## 4H-SiC in P63mc, C on Si's site next to P on Si's site, 4H polytype, charge +1, C1 symmetry, local vibrational mode: the 3rd highest of 7, mostly of atoms other than the defect's C and P, in a phonon gap
HSE06 at r²SCAN's lattice results
remark: its lab check passed, but had no case like this
harmonic wavenumber ν̃: 716 cm^-1

## Ge substitutional at the Sn site of freestanding single-layer SnO
rev-vdW-DF2 results
remark: such values missed their lab check
E(0/-) - E_VBM: 3.13 eV
E_CBM - E(0/-): -0.08 eV
CTL (0/-1) w.r.t. vacuum: -2.46 eV

## NiYB4 in I4/mmm, crystal structure from r2SCAN
LAK results
Fermi velocity averaged over the Fermi surface: 3.51 ×10⁵ m/s

## gaseous CrCp2, name: bis(cyclopentadienyl)chromium
ωB97M-V//ωB97X-D3(BJ) results
Cr 3d component of the MO emptied upon vertical ionization: 82 %
C 2p component of the MO emptied upon vertical ionization: 17 %
root-mean-square (RMS) radius of the orbital from which the electron is removed in vertical ionization: 1.4 Å